Computed values

1. alpha-aluminum oxide, Zr_{Al} defect, charge state q = 0, spin S = 1/2: HSE06 hybrid DFT on-site force constant of Zr (softest direction) 23.7 eV/Å², on-site force constant of Zr (intermediate direction) 31.1 eV/Å², on-site force constant of Zr (stiffest direction) 33.8 eV/Å²